First-principles data

Calculations on hexagonal Nb₄AuZnC₂ (space group P6̄m2) with HSE06 yield a density of states within about 0.2 eV of the Fermi level of 0.447 states/eV per atom.